First-principles data

formula, system, method, remark, result
oxidative addition reaction CoH(PF3)3 + CH4 → CoH2(CH3)(PF3)3 in the gas phase, -, transition-state theory with Eckart tunneling on PW6B95-D3(BJ)//ωB97X-D3(BJ), the same calculation in ωB97M-V missed its lab check on rates; may be far slower at low pressure, log10(k∞/cm³ molecule⁻¹ s⁻¹) at 100 °C -21.3; log10(k∞/cm³ molecule⁻¹ s⁻¹) at 200 °C -19.6; log10(k∞/cm³ molecule⁻¹ s⁻¹) at 300 °C -18.5; log10(k∞/cm³ molecule⁻¹ s⁻¹) at 400 °C -17.6
gas-phase addition reaction of VOCl3 with Si2H6 giving V(SiH3O)(SiH3)Cl3, -, transition-state theory with Eckart tunneling on PW6B95-D3(BJ)//ωB97X-D3(BJ), not checked against measurements; may be far slower at low pressure, log10(k∞/cm³ molecule⁻¹ s⁻¹) at 100 °C -29.4; log10(k∞/cm³ molecule⁻¹ s⁻¹) at 200 °C -26.4; log10(k∞/cm³ molecule⁻¹ s⁻¹) at 300 °C -24.4; log10(k∞/cm³ molecule⁻¹ s⁻¹) at 400 °C -22.9
gas-phase ligand-exchange reaction Ga(CH3)3 + BBr3 → Ga(CH3)2Br + BBr2CH3, -, transition-state theory with Eckart tunneling on PBE0-D3(BJ)//ωB97X-D3(BJ), not checked against measurements, log10(k∞/cm³ molecule⁻¹ s⁻¹) at 100 °C -17.7; log10(k∞/cm³ molecule⁻¹ s⁻¹) at 200 °C -17.1; log10(k∞/cm³ molecule⁻¹ s⁻¹) at 300 °C -16.7; log10(k∞/cm³ molecule⁻¹ s⁻¹) at 400 °C -16.3
the gas-phase oxidative addition RhCp + HF → RhHCpF, -, transition-state theory with Eckart tunneling on CCSD(T)//ωB97X-D3(BJ), "the same calculation in ωB97M-V missed its lab check on rates; needs a change of spin, so may be far slower; may be far slower at low pressure; its basis overbinds saddles with such heavy atoms, so the barrier is probably too low", log10 of the singlet-channel high-pressure limiting rate coefficient in cm³ molecule⁻¹ s⁻¹ at 100 °C -14.2; log10 of the singlet-channel high-pressure limiting rate coefficient in cm³ molecule⁻¹ s⁻¹ at 200 °C -13.9; log10 of the singlet-channel high-pressure limiting rate coefficient in cm³ molecule⁻¹ s⁻¹ at 300 °C -13.6; log10 of the singlet-channel high-pressure limiting rate coefficient in cm³ molecule⁻¹ s⁻¹ at 400 °C -13.4
"gas-phase oxidative addition Rh(acac)(cod) + CH3CH2I -> Rh(C2H5)(acac)(cod)I (acac = acetylacetonate, cod = 1,5-cyclooctadiene)", "acac: acetylacetonate, cod: 1,5-cyclooctadiene", transition-state theory with Eckart tunneling on PBE0-D3(BJ)//ωB97X-D3(BJ), the same calculation in ωB97M-V missed its lab check on rates; may be far slower at low pressure; backside and radical paths weren't searched, log10(k∞/cm³ molecule⁻¹ s⁻¹) at 100 °C -34.1; log10(k∞/cm³ molecule⁻¹ s⁻¹) at 200 °C -30.2; log10(k∞/cm³ molecule⁻¹ s⁻¹) at 300 °C -27.6; log10(k∞/cm³ molecule⁻¹ s⁻¹) at 400 °C -25.8
oxidative addition reaction Co(CH2CHCH2)(CO)2 + CH4 → CoH(CH2CHCH2)(CH3)(CO)2 in the gas phase, -, transition-state theory with Eckart tunneling on CCSD(T)//ωB97X-D3(BJ), "the same calculation in ωB97M-V missed its lab check on rates; a large T1 diagnostic; may be far slower at low pressure; its basis overbinds saddles with such heavy atoms, so the barrier is probably too low", log10(k∞/cm³ molecule⁻¹ s⁻¹) at 100 °C -28.4; log10(k∞/cm³ molecule⁻¹ s⁻¹) at 200 °C -25.2; log10(k∞/cm³ molecule⁻¹ s⁻¹) at 300 °C -23.1; log10(k∞/cm³ molecule⁻¹ s⁻¹) at 400 °C -21.6
gas-phase reaction MoOCl4 + Si(OCH3)(OSiH3)3 → Mo(OSi(OSiH3)3)(CH3O)Cl4, second reactant: a molecular model of a methoxy group; surface modeled: silica, transition-state theory with Eckart tunneling on ωB97M-V//ωB97X-D3(BJ) (ωB97X-V for some structures), not checked against measurements, log10(k∞/cm³ molecule⁻¹ s⁻¹) at 100 °C -27.4; log10(k∞/cm³ molecule⁻¹ s⁻¹) at 200 °C -25.3; log10(k∞/cm³ molecule⁻¹ s⁻¹) at 300 °C -23.9; log10(k∞/cm³ molecule⁻¹ s⁻¹) at 400 °C -22.9
homogeneous gas-phase protolytic reaction between Sn(CH3)2I2 and HI producing Sn(CH3)I3 and CH4, -, transition-state theory with Eckart tunneling on PW6B95-D3(BJ)//ωB97X-D3(BJ), the same calculation in ωB97M-V missed its lab check on rates, log10(k∞/cm³ molecule⁻¹ s⁻¹) at 100 °C -28.5; log10(k∞/cm³ molecule⁻¹ s⁻¹) at 200 °C -25.5; log10(k∞/cm³ molecule⁻¹ s⁻¹) at 300 °C -23.4; log10(k∞/cm³ molecule⁻¹ s⁻¹) at 400 °C -21.9
reaction Ta(N(CH3)2)5(g) + Si2H6(g) → Ta(N(CH3)2)4(SiH3)(g) + SiH3N(CH3)2(g), -, transition-state theory with Eckart tunneling on ωB97M-V//ωB97X-D3(BJ), not checked against measurements, log10(k∞/cm³ molecule⁻¹ s⁻¹) at 100 °C -31.2; log10(k∞/cm³ molecule⁻¹ s⁻¹) at 200 °C -28.3; log10(k∞/cm³ molecule⁻¹ s⁻¹) at 300 °C -26.3; log10(k∞/cm³ molecule⁻¹ s⁻¹) at 400 °C -24.9
homogeneous gas-phase protolytic reaction between MoO(OH)3Cl and H2O producing MoO(OH)4 and HCl, -, transition-state theory with Eckart tunneling on CCSD(T)//ωB97X-D3(BJ), "the same calculation in ωB97M-V missed its lab check on rates; its basis overbinds saddles with such heavy atoms, so the barrier is probably too low", log10(k∞/cm³ molecule⁻¹ s⁻¹) at 100 °C -16.0; log10(k∞/cm³ molecule⁻¹ s⁻¹) at 200 °C -15.5; log10(k∞/cm³ molecule⁻¹ s⁻¹) at 300 °C -15.2; log10(k∞/cm³ molecule⁻¹ s⁻¹) at 400 °C -14.9
gas-phase reaction MoH2Cp2 + Si(OOH)(OSiH3)3 → MoH(OOSi(OSiH3)3)Cp2 + H2, second reactant: a molecular model of a hydroperoxide; surface modeled: silica, transition-state theory with Eckart tunneling on PBE0-D3(BJ)//ωB97X-D3(BJ), "not checked against measurements; another of the model's groups binds in the highest saddle, which may lie too low", log10(k∞/cm³ molecule⁻¹ s⁻¹) at 100 °C -35.4; log10(k∞/cm³ molecule⁻¹ s⁻¹) at 200 °C -31.4; log10(k∞/cm³ molecule⁻¹ s⁻¹) at 300 °C -28.8; log10(k∞/cm³ molecule⁻¹ s⁻¹) at 400 °C -26.9
gas-phase reaction WO2Cl2 + (CH3)3CNH2 → WO2((CH3)3CNH)Cl + HCl, -, transition-state theory with Eckart tunneling on ωB97M-V//ωB97X-D3(BJ), this method missed its lab check on rates, log10(k∞/cm³ molecule⁻¹ s⁻¹) at 100 °C -20.4; log10(k∞/cm³ molecule⁻¹ s⁻¹) at 200 °C -19.4; log10(k∞/cm³ molecule⁻¹ s⁻¹) at 300 °C -18.7; log10(k∞/cm³ molecule⁻¹ s⁻¹) at 400 °C -18.2